Simulation summary

WC run on VCr3W2 (space group Amm2, No. 38) (remark: doubtful: it includes the strain energy of another functional's geometry) finished: energy of mixing from V2W and Cr2W in the I4/mmm structure = -42.93 meV/atom